Within DD-r2SCANH, GaScAl2N4 (Cm) is found to have a calculated band gap of 3.62 eV. Ti3C2Ge (P6_3/mmc) was studied in DFT (PBEsol), where its volume equals 12.0 Å³/atom. Ti3Fe2Zn (P4/mmm) (at 5 GPa) was studied in SevenNet-l3i5 (machine-learned potential), where its volume equals 13.3 Å³/atom. Hf2ZrTi3N6 (C2/m) (+1.6% uniaxial strain along [100], other dimensions held) was studied in hybrid DFT (HSE06), where its calculated band gap equals 0.00 eV.